DFT results

formula & symmetry & system & functional & remark & result \\
\hline
wurtzite-type ZnO substituted with sodium on 4.17% of the cation sites and compensating oxygen vacancies on 2.08% of the oxygen sites & - & no applied stress, one SQS realization with cell contents Zn₄₆Na₂O₄₇, uniformly poled (one domain) & r2SCAN+rVV10 & this method missed its lab check & piezoelectric strain coefficient d33 14.5 pm/V; piezoelectric strain coefficient d31 -7.0 pm/V; piezoelectric strain coefficient d15 -15.2 pm/V; effective thin-film piezoelectric constant d33,f, clamped in plane, along c 6.77 pm/V \\
Zn single atom on defective free-standing 1H-WS₂ monolayer with a four-atom vacancy (1 W + 3 neighbouring S) cut from the upper side & - & adsorbed state for incidence from below & r2SCAN+rVV10 & - & Zn Bader charge 0.52 e; Zn magnetic moment (Hirshfeld) 0.00 μ_B; M_tot 0 μ_B; nearest-neighbor Zn–S distance 2.32 Å; nearest-neighbor Zn–W distance 2.67 Å \\
sp²-bonded amorphous BN & - & one Ne atom, bottleneck geometry for a single cell: centre to nearest atom of the empty glass 2.17 Å, ring composition 9 B and 9 N, shortest guest–glass separation Ne···N 2.36 Å & r2SCAN on r2SCAN+rVV10 geometries & not checked against measurements; the glass is a bond-switching model; counted from a lower form of the glass & percolation barrier for diffusion through the glass, measured from the deepest site 0.65 eV \\
fluorine substituting for oxygen in amorphous InGaZnO₄ with a low density of 5.53 g/cm³ & - & on O site, pre-defect bond distances 1.98 Å to Zn and 2.15/2.40/2.40 Å to In & DD-PBE0 & a learned potential made the glass; not checked against measurements; one site in one model & reaction energy for filling the oxygen vacancy with ½F₂ (charge state 0 → +1, Fermi level at the CBM, negative if favorable) -3.72 eV; reaction energy for filling the oxygen vacancy with ½F₂ (charge state +2 → +1, Fermi level at the CBM, negative if favorable) -4.55 eV \\
bare Ru(0001) & - & reaction [CH3O3S]* + HfCp(NMe2)3 → NMe2* + [CH3O3S]Hf(C5H5)(NMe2)2* (HfCp(NMe2)3 = (cyclopentadienyl)tris(dimethylamido)hafnium) at a full inhibitor layer of methanesulfonic acid (bound by MeSO3H → CH3SO3* + ½ H2; 5.7 per nm²), less one molecule per cell,, 1.57 nm² cell, gas at 10 Pa & transition-state theory on optB88-vdW//r2SCAN+rVV10 & not checked against measurements; from a constrained structure, not a true saddle; with estimated vibrations & log10 of the surface reaction rate constant relative to the adsorbed state, k in s⁻¹, T = 250 °C -18.6 \\
4H-SiC & P6₃mc & Na substitutional on C (NaC), 4H polytype, hexagonal C site, charge state +3, Na relaxed off-center, resembling a vacancy-interstitial pair & r²SCAN & - & interatomic distance between Na and the closest of the silicon atoms neighboring it or its unrelaxed position 2.28 Å; longitudinal spring constant between sodium and its nearest silicon atom among the neighbors of its relaxed and initial positions 8.6 eV/Å²; Na–C distance for the 2 nearest C atoms among the neighbors of Na and of its initial site 2.31 Å; k_stretch(Na–C) for the 2 nearest C neighbouring Na or its starting site 3.1 eV/Å²; length of each of the 2nd through 3rd shortest Na–Si contacts, counting neighbors of Na and of its unrelaxed position 2.40 Å; k_stretch(Na–Si) for the 2nd–3rd nearest Si neighbouring Na or its starting site 6.8 eV/Å² \\
antipolar orthorhombic (Pbca) Hf0.5Zr0.5O2 with Ti on 6.25% of the cation sites & - & clamped to the polar phase's (111) plane at -2% biaxial strain, in its own lowest orientation, one quasi-random Hf15Zr15Ti2O64 cell & r2SCAN+rVV10 & - & ECN of O 3.4; average bond length lav of O 2.116 Å \\
surface reaction SiHF* → SiF* + H* on the Si-terminated MnP-type RhSi(011) surface (axes b < a < c) & - & - & optB88-vdW//rev-vdW-DF2 & the same calculation in rev-vdW-DF2 missed its lab check & reaction barrier measured from the adsorbed reactant 0.45 eV \\
W(CO)₅(ads) → W(CO)₄(ads) + CO(ads) on W(110) & - & - & rev-vdW-DF2 & this method missed its lab check & reaction barrier measured from the adsorbed reactant 0.20 eV \\
aqueous-phase reaction between H₂O₂ and Ge(OH)₃(SiH₃) forming H₂O and Ge(OH)₃(OSiH₃) & - & non-ionized species at 1 mol·L⁻¹ in pure water, solvent not modeled explicitly & DLPNO-CCSD(T)/CBS//B3LYP-D4 plus ωB97M-V/SMD solvation & checked against only a few measurements & G(products) − G(reactants) at 25 °C -454.4 kJ/mol \\
non-crystalline In-Ga oxide of metal composition In:Ga = 3:1 & - & O atom (neighbours In at 2.14 Å (which has 6 O), In at 2.20 Å (5 O), In at 2.23 Å (5 O), In at 2.31 Å (5 O)), sample 3, generated by quenching, no defect introduced, smeared by 1 eV, energy axis anchored to the peak position measured for ZnO & LAK with a full core hole on r2SCAN geometries & not checked against measurements; a learned potential made the glass & X-ray absorption cross-section σ at O K-edge peak 1 of 4 1.19 Mb; oxygen K-edge photoabsorption cross section at peak 2 of 4 0.73 Mb; peak absorption cross section σ_peak at the oxygen K edge (3rd peak out of 4) 0.53 Mb; maximum cross-section of the 4th of 4 peaks in the O K-edge absorption spectrum 0.32 Mb \\
bare Ru(0001) surface relative to amorphous Al₂O₃ with 7.2 OH nm⁻² & - & initial uptake of isopropoxodimethylaluminium after the inhibitor acetic acid (100 Pa; a full layer wherever it stays), 10 Pa precursor partial pressure & transition-state theory on r2SCAN+rVV10 (no better than guessing on published processes) & this method missed its lab check on sticking probabilities; first steps on ideal surfaces, not a film's selectivity; one patch of a glass that a learned potential made; the limits are for a further step that takes 1 s or no time; the slab has a lower form; this approach missed its lab check on selectivity; uptake on Al2O3 may be too low; uptake on Ru(0001) may be too low & log10 uptake-rate ratio, Ru(0001) over Al₂O₃, at 350 °C (lower bound) 3.8; upper bound of log_10(r_Ru(0001)/r_Al₂O₃), r = uptake rate, at 350 °C 4.9 \\